Simulation summary

Q: What does HSE06 hybrid DFT give for the MnPd4Al5(1 1 0) surface (space group P4/mmm, tetragonal) (4.3 Å film)?
A: The theoretical band gap is 0.00 eV.

Task: estimate the r2SCAN meta-GGA result for the (10-10) surface of PtCu2 (space group P-3m1) (9.2 Å film).
Answer: theoretical band gap 0.00 eV